First-principles data

| compound | space group | case | method | remark | result |
|---|---|---|---|---|---|
| wurtz-stannite copper zinc silicon sulfide | - | Mg(Cu) defect | HSE | - | transition level ε(+/−) measured from the VBM 2.51 eV; transition level ε(+/−) measured down from the CBM 0.16 eV |
| AgGeF6 | P-1 | - | r²SCAN | - | √⟨u²⟩ per Cartesian component for Ag at 298 K 0.112 Å; √⟨u²⟩ per Cartesian component for Ge at 298 K 0.102 Å; √⟨u²⟩ per Cartesian component for F at 298 K 0.138 Å |
| Li4AuTl3 | P4/mmm | - | r²SCAN | - | electric field gradient (EFG) Vzz at gold nuclei -5.95 ×10²¹ V/m²; asymmetry parameter of the electric field gradient at Au 0.00; Au quadrupolar coupling constant CQ (absolute value) 78.7 MHz; highest Au NQR frequency 39.3 MHz |
| BaMg3TiN4 | Cm | K on Ba's site, in the growth that favours it most | r²SCAN with HSE06 band edges | further charges may be stable | defect formation energy at mid-gap 0.88 eV |
| Mn3NiPd4 | Fmmm | - | r²SCAN+SOC | - | Ni orbital moment for magnetization along the a axis 0.097 μB; orbital magnetic moment of nickel with spins along c 0.045 μB |
| Cu2ZnSiSe2S2 | Fmm2 | hole transport | HSE06+SOC | - | maximum power factor per unit relaxation time (PF/τ) at 300 K 18 ×10¹⁰ W/(m K² s); maximum power factor per unit relaxation time (PF/τ) at 600 K 47 ×10¹⁰ W/(m K² s); maximum power factor per unit relaxation time (PF/τ) at 900 K 72 ×10¹⁰ W/(m K² s) |
| C12H16CaK2N12O16 | C2/m | V(H) defect, 8j, frac. coords. 0.18 0.31 0.17 | HSE | - | transition level ε(+/0) measured from the VBM 1.36 eV; transition level ε(+/0) measured down from the CBM 4.84 eV; transition level ε(0/−) measured from the VBM 1.83 eV; transition level ε(0/−) measured down from the CBM 4.37 eV |
| Sr2Cu | C2/m | - | r²SCAN+rVV10 | - | electric field gradient (EFG) Vzz at copper nuclei 3.62 ×10²¹ V/m²; asymmetry parameter of the electric field gradient at Cu 0.91; Cu quadrupolar coupling constant CQ (absolute value) 19.2 MHz; highest Cu NQR frequency 10.9 MHz |
| RbAuI2Br2 | P21/c | 197Au Mössbauer spectrum | r²SCAN+rVV10 | - | nuclear quadrupole splitting of Au 0.91 mm/s; electric field gradient (EFG) Vzz at gold nuclei 8.43 ×10²¹ V/m²; asymmetry parameter of the electric field gradient at Au 0.35 |
| Ba3GeO(010) (Pnma)/Cu3NbS4(100) (P-43m) junction | - | - | r²SCAN+rVV10 | - | work of separation (WoS) 0.94 J/m2 |
| IrAu3Zn6 | P21/m | - | r²SCAN | - | electric field gradient (EFG) Vzz at iridium nuclei -5.73 ×10²¹ V/m²; asymmetry parameter of the electric field gradient at Ir 0.83; Ir quadrupolar coupling constant CQ (absolute value) 113 MHz; highest Ir NQR frequency 62.8 MHz |
| Na2FeH2F8 | C2/m | - | r²SCAN+SOC | - | Fe orbital moment for magnetization along [−0.78 0 1] -0.007 μB; μ_orb of Fe (spins ∥ b) 0.011 μB |